Simulation summary

PBEsol run on Ti_Si at the (103)[010] symmetric tilt grain boundary in C11b WSi₂, area per solute atom of 1.00 nm² (remark: not checked against measurements) finished: minimum segregation energy over all sites, relative to a substitutional site in bulk WSi₂ (negative if bound) = -1.57 eV